Relaxed structures from a DFT study of an N vacancy near the interface of Si3N4 on GaN(1-100)

They can include metastable forms and reference structures, such as a clean host or a free molecule. Learned potentials proposed many of the starting structures, and made any amorphous part.

A periodic cell (Ga160H36N299Si100, charge +3), relaxed in HSE06:
595
Lattice="12.7344 10.3688 0 -12.7344 10.3688 0 -0.7444 -0.0573 24.4299" pbc="T T T"
Ga -4.943 12.966 0.446
Ga 7.793 12.96 0.448
Ga -1.793 2.435 0.544
N 4.538 4.473 0.507
Ga -8.05 12.776 0.463
Ga -1.787 12.811 0.494
Ga 4.705 12.804 0.451
N 4.561 14.845 0.524
N 1.466 9.549 0.566
N -11.302 9.662 0.602
N -1.878 9.69 0.646
Ga 1.479 12.87 0.607
N -5.047 4.606 0.694
N 10.849 9.701 0.673
N -1.902 14.833 0.73
N 1.3 14.935 0.663
N -5.046 14.983 0.681
Ga 1.462 2.42 0.768
N 1.267 4.419 0.826
N -1.924 4.462 0.775
N -7.989 9.688 0.849
N 4.747 9.704 0.837
Ga -8.175 7.746 0.929
Ga -1.894 7.73 0.897
Ga 1.354 7.667 0.934
Ga -1.89 18.097 0.917
Ga 1.29 18.081 0.883
Ga -5.017 7.713 0.962
Ga 7.727 7.716 0.965
Ga 4.58 7.773 0.955
N -4.958 9.651 0.971
N 7.771 9.652 0.979
Ga -0.179 10.322 1.473
Ga 12.528 10.312 1.543
N -3.383 12.318 1.517
N -0.178 12.273 1.51
N 9.338 12.315 1.542
N -0.216 1.89 1.593
Ga 2.969 5.087 1.62
Ga 3.05 10.341 1.624
N -9.615 12.273 1.639
N 3.096 12.294 1.57
N -6.475 12.361 1.573
N 6.263 12.363 1.581
Ga 2.947 15.512 1.567
Ga 6.116 5.132 1.69
Ga -9.685 10.314 1.656
Ga -3.367 10.379 1.715
Ga 9.358 10.375 1.737
Ga -3.448 15.507 1.73
Ga -0.28 15.521 1.673
Ga 6.102 15.495 1.691
N 2.914 17.466 1.749
Ga -3.477 5.137 1.758
Ga -0.333 5.096 1.761
N 2.948 7.041 1.758
N -6.624 7.061 1.835
N -0.264 7.065 1.752
N 6.118 7.065 1.845
Ga -6.504 10.419 1.792
Ga 6.23 10.428 1.801
N -0.304 17.483 1.832
N -3.431 7.077 1.862
N -3.439 17.445 1.869
N -0.196 9.698 3.377
Ga -3.387 12.92 3.432
Ga -0.205 12.904 3.406
Ga 3.021 12.926 3.43
N 2.969 14.879 3.427
N -0.211 20.076 3.434
Ga -0.222 2.519 3.474
N 2.976 4.494 3.469
N -9.756 9.688 3.485
N -3.37 9.713 3.532
N 2.985 9.685 3.454
Ga -9.704 12.907 3.484
Ga -6.548 12.934 3.458
Ga 6.182 12.938 3.463
Ga 9.332 12.917 3.456
N -6.606 14.875 3.507
N -3.428 14.861 3.535
N -0.239 14.857 3.489
N 6.127 14.876 3.512
N -3.436 4.491 3.558
N -0.254 4.477 3.557
Ga -6.603 7.746 3.622
Ga -0.238 7.742 3.575
Ga 2.953 7.723 3.584
Ga 6.139 7.748 3.633
Ga 9.317 7.745 3.648
Ga -3.417 7.751 3.638
N -6.565 9.71 3.581
N 6.167 9.71 3.588
N 9.353 9.71 3.554
Ga -0.252 18.116 3.617
Ga 2.939 18.093 3.574
N -1.81 1.916 4.41
N 1.398 1.92 4.387
Ga 1.374 5.126 4.428
Ga 4.545 5.146 4.449
Ga -11.359 10.332 4.394
Ga -8.176 10.338 4.449
Ga -1.76 10.338 4.399
Ga 1.381 10.337 4.363
Ga 4.553 10.345 4.446
Ga 10.956 10.334 4.437
N -8.13 12.291 4.426
N -4.964 12.299 4.402
N -1.786 12.287 4.369
N 1.4 12.29 4.35
N 4.584 12.295 4.405
N 7.756 12.296 4.421
Ga 1.37 15.501 4.399
Ga 4.531 15.517 4.432
Ga -5.026 5.149 4.475
Ga -1.84 5.134 4.487
N -8.207 7.101 4.496
N -5.012 7.101 4.523
N -1.811 7.093 4.501
N 1.355 7.087 4.468
N 4.532 7.1 4.505
N 7.718 7.1 4.537
Ga -4.966 10.349 4.46
Ga 7.761 10.347 4.484
Ga -5.012 15.517 4.465
Ga -1.82 15.503 4.452
N -1.829 17.459 4.531
N 1.354 17.458 4.483
N -11.364 9.694 6.238
N -1.777 9.693 6.242
N 1.378 9.695 6.215
Ga -1.795 12.916 6.244
Ga 1.386 12.919 6.226
N 1.379 14.871 6.248
Ga -1.809 2.546 6.277
Ga 1.383 2.55 6.254
N -5.017 4.508 6.303
N -1.829 4.499 6.314
N 1.379 4.505 6.271
N 4.552 4.517 6.286
Ga -8.194 7.744 6.324
Ga -5.011 7.744 6.342
Ga -1.82 7.735 6.329
Ga 1.359 7.736 6.3
Ga 4.538 7.749 6.333
N -8.193 9.701 6.273
N -4.985 9.699 6.272
N 4.54 9.703 6.275
N 7.741 9.699 6.302
N 10.944 9.691 6.275
Ga -8.159 12.933 6.275
Ga -4.983 12.931 6.266
Ga 4.566 12.932 6.264
Ga 7.742 12.928 6.284
N -5.015 14.88 6.295
N -1.823 14.866 6.287
N 4.547 14.883 6.273
Ga -1.829 18.099 6.347
Ga 1.362 18.101 6.308
Ga 7.717 7.744 6.357
N -0.203 1.914 7.201
Ga -3.43 5.138 7.237
Ga -0.218 5.131 7.208
Ga 2.963 5.15 7.217
N -6.605 7.107 7.248
N -3.418 7.092 7.242
N -0.224 7.089 7.224
N 2.941 7.106 7.234
Ga -9.787 10.339 7.182
Ga -6.587 10.349 7.161
Ga -3.382 10.334 7.151
Ga -0.192 10.328 7.174
Ga 2.947 10.342 7.183
Ga 6.135 10.348 7.19
Ga 9.347 10.331 7.189
N -9.761 12.298 7.196
N -6.573 12.306 7.213
N -3.384 12.289 7.184
N -0.196 12.28 7.179
N 2.968 12.295 7.19
N 6.146 12.303 7.221
N 9.338 12.286 7.21
Ga -6.598 15.526 7.235
Ga -3.419 15.506 7.225
Ga -0.216 15.497 7.192
Ga 2.96 15.514 7.207
Ga 6.129 15.521 7.231
N -0.227 17.453 7.224
N 2.949 17.469 7.227
Ga -0.2 20.693 7.199
N 6.117 7.113 7.268
N -3.43 17.459 7.255
N -0.214 4.49 9.047
N -9.784 9.708 9.016
N -6.594 9.721 8.971
N -3.404 9.679 8.96
N -0.185 9.682 9.017
N 2.952 9.707 9.025
N 6.124 9.722 9.013
N 9.335 9.678 9.003
Ga -3.393 12.922 9.039
Ga -0.192 12.901 9.04
Ga 2.976 12.941 9.042
Ga -9.759 12.951 9.041
N -0.212 14.849 9.031
Ga -0.245 18.086 9.048
N -0.19 20.047 9.037
Ga -0.198 2.536 9.059
Ga -3.397 2.551 9.062
N -3.446 4.501 9.078
N 2.975 4.534 9.066
Ga -9.787 7.748 9.05
Ga -3.448 7.725 9.079
Ga -0.249 7.726 9.051
Ga -6.605 7.764 9.08
Ga 2.934 7.753 9.059
Ga 6.112 7.766 9.103
Ga -6.577 12.96 9.067
Ga 6.149 12.952 9.079
N -6.601 14.907 9.078
N -3.443 14.869 9.069
N 2.978 14.889 9.058
N 6.134 14.896 9.073
Ga -3.454 18.09 9.087
Ga -4.99 10.35 9.855
Ga -1.818 10.301 9.864
Ga 7.744 10.349 9.886
Ga 10.93 10.29 9.923
Ga -8.176 10.399 9.868
Ga 4.541 10.385 9.926
N -1.847 17.408 9.946
N -1.791 1.883 9.988
N 1.413 1.918 10.009
Ga -1.83 5.105 9.954
Ga 1.372 5.139 9.973
Ga -5.035 5.155 10.046
Ga 4.561 5.176 10.029
N -8.204 7.12 9.989
N -5.038 7.106 10.047
N -1.842 7.058 9.966
N 1.338 7.1 9.985
N 4.499 7.131 10.028
Ga -11.344 10.323 9.999
Ga 1.39 10.321 9.991
N -1.788 12.25 9.962
N -4.975 12.314 9.991
N 1.409 12.269 10.003
N 4.541 12.345 10.036
N 7.752 12.312 10.008
N -8.186 12.364 10.015
Ga -5.028 15.524 10.044
Ga -1.821 15.454 9.954
Ga 1.372 15.487 9.967
Ga 4.565 15.536 10.025
N 1.348 17.449 9.953
N 7.681 7.106 10.051
N -1.836 9.617 11.639
N -5.003 9.686 11.623
N -8.132 9.776 11.64
N 10.943 9.578 11.705
N 7.74 9.686 11.658
N 4.565 9.765 11.729
Ga -1.753 2.486 11.835
Ga 1.446 2.554 11.844
N -1.822 4.442 11.77
N 1.395 4.513 11.814
Ga -1.906 7.677 11.786
Ga -8.254 7.817 11.785
Ga 1.276 7.755 11.783
Ga 4.423 7.812 11.831
Ga -1.77 12.813 11.822
Ga -4.95 12.966 11.847
N -1.827 14.753 11.766
N 1.398 14.807 11.793
Ga -1.9 18.002 11.765
Ga 1.293 18.089 11.755
N -5.083 4.554 11.914
N 4.577 4.642 11.909
Ga -5.084 7.765 11.906
Ga 7.636 7.764 11.901
N -11.309 9.681 11.859
N 1.424 9.698 11.875
Ga 1.451 12.863 11.852
Ga 4.555 13.03 11.893
Ga 7.789 12.968 11.864
Ga -8.181 13.05 11.872
N -5.081 14.919 11.912
N 4.594 14.976 11.902
Ga -6.528 10.42 12.536
Ga 9.354 10.146 12.623
Ga -3.414 10.164 12.585
Ga 6.213 10.415 12.566
N -6.573 12.344 12.643
N -0.302 17.302 12.641
Ga -0.238 5.077 12.711
Ga -0.278 10.216 12.662
N 6.169 12.333 12.665
Ga -0.231 15.296 12.728
N 2.851 17.455 12.711
N -0.093 1.848 12.756
Ga -3.411 4.98 12.784
Ga 2.918 5.21 12.816
N -3.452 6.959 12.809
N -0.311 7.113 12.761
Ga -12.965 10.239 12.751
Ga -9.61 10.325 12.755
N -3.366 12.112 12.779
N 9.384 12.11 12.788
N -0.102 12.155 12.785
Ga -3.402 15.322 12.788
Ga 2.926 15.518 12.778
N -3.472 17.308 12.765
N 2.749 7.163 12.875
N -6.738 7.374 12.942
N 5.961 7.376 12.945
Ga 3.1 10.31 12.856
Ga -6.625 5.306 13.04
Ga 6.117 5.293 13.031
N -9.71 12.296 12.982
N 3.02 12.278 13.023
H -6.571 12.515 13.648
H 6.163 12.518 13.667
H -0.899 9.483 13.928
N -8.899 9.166 14.136
Si -10.064 7.976 14.225
N -3.779 9.227 14.177
N 8.947 9.194 14.209
H -0.745 20.279 14.162
N -0.333 4.033 14.291
N 3.774 9.153 14.349
Si -0.293 17.771 14.3
Si -0.113 2.376 14.447
N -3.45 3.884 14.363
N 3.184 4.335 14.439
Si -0.349 7.716 14.436
Si 5.432 8.532 14.355
Si -7.286 8.561 14.351
N -6.37 9.977 14.367
N 6.338 9.955 14.392
N -3.383 14.245 14.374
N -0.225 14.347 14.379
N 3.12 14.703 14.445
Si -3.446 17.91 14.434
Si -3.161 2.194 14.5
Si -3.466 7.582 14.483
Si 2.533 8.016 14.457
Si -3.147 12.549 14.494
Si -0.085 12.68 14.493
Si -9.803 13.018 14.635
N 1.055 18.808 14.613
Si 2.899 13.012 14.68
N 0.999 8.809 14.957
N -6.679 15.333 14.983
N 5.992 15.383 14.994
N -1.845 17.888 14.96
N -1.573 1.796 15.132
N -1.902 7.615 15.131
N -1.566 12.061 15.095
Si 7.86 10.033 15.184
Si -4.861 10.059 15.169
N 0.254 6.352 15.277
N 1.404 2.212 15.416
N 0.293 16.646 15.435
H -1.566 0.873 15.547
Si 4.524 4.375 15.509
N -4.339 6.325 15.497
N 1.43 12.362 15.468
Si 4.451 14.811 15.526
N -4.282 16.68 15.48
H -1.608 11.161 15.554
N -4.161 11.613 15.612
N 8.582 11.594 15.625
Si -0.487 4.91 15.673
N 5.574 7.516 15.714
N 2.877 17.528 15.698
Si -3.61 4.691 15.83
N 2.761 6.937 15.754
N -7.162 7.601 15.767
N -8.442 12.995 15.802
N 4.279 13.036 15.805
Si -3.514 15.049 15.853
Si -0.315 15.165 15.856
H -1.791 17.656 15.944
Si -6.002 6.317 16.035
Si 6.8 6.279 16.013
H -1.876 7.253 16.074
Si 1.274 17.82 16.093
H -5.383 13.91 16.437
N -1.982 4.9 16.467
N 7.68 9.033 16.546
N -5.01 9.066 16.537
H 7.306 13.891 16.493
N -1.916 15.22 16.51
Si 1.313 6.515 16.552
Si 4.207 7.012 16.594
H 1.58 4.242 16.663
Si -8.542 7.133 16.702
H -5.973 8.763 16.654
H 6.713 8.776 16.7
Si 0.851 9.297 16.672
N -4.488 3.562 16.883
N -10.481 10.511 16.9
N -4.464 13.942 16.877
N 4.298 5.32 16.979
N 4.251 15.753 16.995
Si 1.656 1.769 17.133
N 0.818 4.787 17.089
H 1.629 15.196 17.117
N 2.168 10.316 17.2
Si 1.614 12.024 17.245
N 0.69 14.828 17.231
Si -4.082 12.261 17.27
Si 8.672 12.258 17.282
N 0.808 7.792 17.538
H 9.938 9.742 17.547
Si -8.298 12.631 17.477
Si 4.45 12.643 17.451
N -0.622 9.864 17.585
N 0.797 18.431 17.561
H -2.828 9.814 17.656
Si 3.692 9.775 17.676
N -6.147 6.285 17.905
N 6.651 6.254 17.86
N 3.906 8.115 17.914
Si 8.56 9.447 17.926
Si -11.67 9.747 17.854
N 4.879 10.958 17.889
N -0.649 20.401 17.942
Si -4.219 9.506 17.96
N -7.958 11.003 18.037
Si -1.937 5.422 18.067
N -8.897 8.114 18.093
Si -9.283 9.862 18.113
N -9.881 12.972 18.128
Si -1.828 15.725 18.115
N 0.262 2.166 18.185
Si 5.424 5.099 18.234
N -2.597 12.465 18.196
N 2.885 12.785 18.166
N 5.618 13.675 18.242
N -2.606 2.174 18.257
N -1.86 7.101 18.254
N 7.796 11.029 18.302
N -5.008 11.072 18.306
N 0.25 12.329 18.274
N -7.109 13.673 18.262
Si 5.358 15.482 18.258
N -1.79 17.424 18.311
Si -0.617 8.256 18.36
Si -1.19 11.354 18.538
Si -0.64 18.631 18.471
Si -1.196 1.139 18.684
Si 0.422 3.851 18.656
Si 0.39 14.039 18.718
H 2.437 6.274 18.783
N -3.41 5.169 18.94
N -3.361 15.508 18.948
H 2.311 16.575 18.872
N -4.303 8.116 18.973
N 8.478 8.069 18.951
Si 6.271 10.637 19.008
Si -6.536 10.697 19.038
N -1.117 4.341 19.135
N -10.625 9.9 19.24
N -1.135 14.574 19.216
Si 3.515 7.129 19.316
Si -5.904 7.549 19.28
Si 6.874 7.502 19.267
Si -2.75 13.871 19.349
Si -2.741 3.577 19.376
Si -3.212 6.893 19.369
N 6.035 8.997 19.359
N -6.707 9.057 19.42
Si -3.167 17.21 19.378
Si 3.403 17.38 19.421
N 4.83 5.976 19.65
N 4.738 16.218 19.713
Si 2.764 3.021 19.842
N 1.575 4.316 19.877
H -5.214 4.355 19.866
Si 5.808 13.149 19.905
Si -6.972 13.208 19.945
Si 2.781 13.197 19.877
N 1.599 14.484 19.906
H -5.207 14.715 19.871
N -0.255 8.399 19.978
H 5.348 8.959 20.109
N -0.131 18.81 20.073
H -7.396 8.985 20.164
N -1.656 10.827 20.216
N 11.118 10.939 20.347
Si -11.232 8.986 20.527
N 6.012 11.539 20.462
N -6.786 11.605 20.515
N 4.321 13.619 20.521
N -8.443 13.814 20.51
N 2.958 8.133 20.577
N 6.992 14.2 20.565
N -5.78 14.264 20.587
N -9.93 7.853 20.816
N -3.208 2.914 20.924
H -0.578 3.373 20.86
Si 1.173 8.255 20.883
N 2.067 12.07 20.922
N -3.306 13.187 20.862
H -0.657 13.682 20.913
N -2.802 6.869 20.99
N -5.896 7.245 20.998
N 6.907 7.241 21.004
N -10.585 12.332 21.014
N -2.755 17.258 21.002
Si 4.804 4.97 21.089
Si -0.893 9.558 21.093
Si 4.758 15.169 21.114
H -2.124 6.139 21.198
H 2.608 11.27 21.219
H -2.064 16.536 21.223
Si -0.833 19.957 21.152
H -5.825 6.281 21.28
H -5.477 16.702 21.281
Si 1.725 5.233 21.379
H -9.881 11.732 21.426
Si 1.751 15.317 21.448
Si -2.134 12.066 21.472
N -0.651 12.871 21.521
Si -2.048 1.785 21.56
N -0.568 2.647 21.569
N 3.356 5.542 21.814
N 1.236 6.832 21.846
N 0.656 9.615 21.811
N -12.019 9.868 21.797
Si -4.677 3.255 21.86
Si -4.708 13.616 21.857
N 3.339 15.583 21.88
Si 0.946 12.634 22.105
Si 1.023 2.47 22.178
Si 2.936 7.502 22.317
Si -6.863 11.399 22.305
Si 5.919 11.394 22.281
N 1.148 16.718 22.338
H -1.171 3.927 22.387
Si -2.987 7.831 22.355
Si -5.827 8.271 22.443
Si 6.974 8.289 22.444
N -1.821 9.088 22.427
H -1.188 14.247 22.442
Si -2.919 18.22 22.371
Si 2.597 17.813 22.5
N -1.743 19.473 22.488
N 1.289 4.164 22.638
N -4.255 9.025 22.642
N 8.543 9.052 22.642
N 1.215 14.23 22.623
N -7.007 9.606 22.666
N 5.779 9.608 22.653
N 5.574 15.221 22.672
N -7.187 15.26 22.675
N -4.287 14.987 22.836
N -1.285 15.19 22.838
N -4.29 4.615 22.859
N -1.297 4.794 22.937
N -5.63 12.498 22.892
N 7.159 12.48 22.872
N 2.783 9.213 23.003
N -10.061 9.192 23.107
N -2.622 11.689 23.121
N 10.191 11.726 23.182
Si -2.929 10.028 23.34
Si 1.264 10.017 23.332
N -8.327 11.634 23.296
N 4.488 11.655 23.305
Si 4.068 5.333 23.446
Si -11.498 10.149 23.376
Si 9.857 10.051 23.369
Si 0.331 15.516 23.398
Si 4.07 15.668 23.432
Si -5.754 5.334 23.522
Si -8.559 9.924 23.529
Si 4.229 9.962 23.518
N 1.022 11.691 23.508
Si -5.743 15.715 23.512
N 1.088 1.492 23.557
Si -2.814 5.158 23.607
N -5.853 7.029 23.644
N 6.914 7.044 23.64
Si -2.775 15.535 23.562
Si 0.223 4.978 23.661
N -2.819 6.826 23.7
N -9.006 6.93 23.673
N 3.773 6.969 23.704
N -2.806 17.202 23.709
H 0.441 6.496 23.943
H 0.056 17.222 24.048
H -5.767 9.848 24.417
H 6.971 9.855 24.426
